Simulation summary

Y3Sc7O14 (Amm2) by r²SCAN -> bulk modulus 187 GPa
Zr2C(0001) (P-3m1) by r²SCAN -> surface energy 1.35 J/m²
HfPo2 (P-3m1) by r2SCAN+D4 -> shear modulus 16 GPa, Young's modulus 38 GPa
BiFeCl4 (P4/nnc) by HSE -> calculated least direct gap 3.21 eV, calculated band gap with spin-orbit coupling 2.96 eV
Zn6GaHfTiO4N5 (Cc) by HSE -> volume 12.4 Å³ per atom
LiTaO3 (Pnma) by r²SCAN -> density 7.72 g/cm³, energy above competing phases 111 meV/atom, cohesive energy 6.45 eV/atom [observed: LiTaO3 (R3c): density 7.454 g/cm³]
Nb2O (P-31m) by r²SCAN -> volume 13.7 Å³ per atom
Pd6In2BH (Fm-3m) by r²SCAN -> formation energy -0.46 eV per atom
NbNi4Cu4InGa6(110) (P-43m) by RPBE (remark: relaxed again to a volume 8% larger than its try's) -> adsorption energy of C by RPBE 1.85 eV
Y2Th3N6 (C2/m) by r²SCAN -> net magnetic moment 0.00 μB per atom
PaV2Si2C(112) (I4/mmm) by r²SCAN -> surface energy 2.00 J/m²
Er2O2(CN2) (P-3m1) by r²SCAN (remark: 4f moments left out) -> net magnetic moment 0.00 μB per atom